First-principles data

With r2SCAN ΔSCF on r2SCAN+rVV10 geometries, we obtain for a C atom (in C9H27N3Sn; bonded to H, 2 C and Sn) of reacted Sn(iPr)(NMe2)3 (turned into C9H27N3Sn (with H2 from the slab, on O)) on silanol-terminated SiO<sub>2</sub> (α-cristobalite, (101) face) with 4.9 single ≡Si–OH sites per nm² (coverage 0.61 × 10¹⁴ cm⁻²) (remark: its lab check passed, but had no case like this; other products may be lower) a core-level C 1s binding energy (from the vacuum level of the adsorbate-free surface, calibrated to one measured line) of 290.42 eV.
Calculations on a C atom (bonded to 3 H and Si; one of 5 alike) of intact adsorbed SiMe3(NHSiMe3) on clean W(110) (coverage 0.88 × 10¹⁴ cm⁻²) with RPBE ΔSCF on r2SCAN+rVV10 geometries (remark: its lab check passed, but had no case like this; at best metastable, as a reacted form is lower; the hole is probably overscreened in this small cell; a charge-transfer final state, so the main line may lie higher) yield a core-level C 1s binding energy (from the Fermi level, calibrated to one measured line) of 285.03 eV.
With PBEsol ΔSCF on r2SCAN+rVV10 geometries, we obtain for a C atom (bonded to F and 2 C, and to Ru of the surface; C-F 1.38 Å, C-C 1.47 to 1.50 Å, C-surface Ru 2.15 Å) of intact adsorbed hexafluorobutadiene on bare Ru(0001) (coverage 0.99 per nm²) (remark: its lab check passed, but had no case like this) a core-level C 1s binding energy (from the Fermi level, calibrated to one measured line) of 285.67 eV.
Calculations on a C atom (bonded to 2 H, C and Ru) of intact adsorbed RuCpEt(CO)2 on amorphous Al<sub>2</sub>O<sub>3</sub> with a surface OH density of 7.2 nm⁻² (coverage 0.90 × 10¹⁴ cm⁻²) with r2SCAN ΔSCF on r2SCAN+rVV10 geometries (remark: its lab check passed, but had no case like this; one small patch, and a learned potential made the glass; the surface is metastable, as it has a lower form) yield a core-level C 1s binding energy (from the vacuum level of the adsorbate-free surface, calibrated to one measured line) of 289.27 eV.
With r2SCAN ΔSCF on r2SCAN+rVV10 geometries, we obtain for a C atom (in C4F4; bonded to 2 F and C, and to Mo of the surface) of reacted hexafluorobutadiene (split into C4F4 (on Mo) and 2 × F (on Mo)) on clean Mo(110) (coverage 0.89 × 10¹⁴ cm⁻²) (remark: its lab check passed, but had no case like this; other products may be lower) a core-level C 1s binding energy (from the Fermi level, calibrated to one measured line) of 287.13 eV.
Calculations on a C atom (bonded to 3 H and N; C-N 1.45 Å; one of 7 alike) of intact adsorbed Zr(NMe2)4 on amorphous Si3N4 with 4.3 NH2 and 4.3 NH per nm² (coverage 0.86 per nm²) with HSE06 ΔSCF on r2SCAN+rVV10 geometries (remark: its lab check passed, but had no case like this; one small patch, and a learned potential made the glass; the surface is metastable, as it has a lower form; partly dissociated, with a bond stretched by over 18%; a bond of the surface opens) yield a core-level C 1s binding energy (from the vacuum level of the adsorbate-free surface, calibrated to one measured line) of 290.15 eV.
With HSE06 ΔSCF on r2SCAN+rVV10 geometries, we obtain for a C atom (bonded to O and Co) of intact adsorbed CoCp(CO)2 on hydroxyl-covered monoclinic HfO<sub>2</sub>(-111) with OH densities of 2.3 nm⁻² (terminal) and 2.3 nm⁻² (bridging) (coverage 0.76 × 10¹⁴ cm⁻²) (remark: its lab check passed, but had no case like this; a bond of the surface opens; less sure, as electrons probably drifted into a level that the hole pulls down) a core-level C 1s binding energy (from the vacuum level of the adsorbate-free surface, calibrated to one measured line) of 291.97 eV.